## methylated amorphous SiO2 (a model of SiOCH), with 2.8 Si-CH3 and 1.4 OH per nm², dicarbonyl(cyclopentadienyl)(ethyl)ruthenium adsorbed on a full inhibitor layer of acetic acid (bound by AcOH + OH* → C2H3O2* + H2O; 0.7 per nm²), 1.45 nm² cell, gas at 10 Pa
transition-state theory on HSE06-D3(BJ)//r²SCAN+rVV10 results
remark: not checked against measurements; one patch of a glass that a learned potential made; the slab may have a lower form; with estimated vibrations
base-10 logarithm of the equilibrium fractional coverage of the intact adsorbate at 250 °C, without reactions: -8.4

## amorphous Si3N4 with 4.3 NH2 and 4.3 NH per nm², pyrrole adsorbed, 1.16 nm² cell, gas at 10 Pa
transition-state theory on r²SCAN+rVV10 results
remark: not checked against measurements; one patch of a glass that a learned potential made; the slab has a lower form
base-10 logarithm of the equilibrium fractional coverage of the intact adsorbate at 250 °C, without reactions: -5.1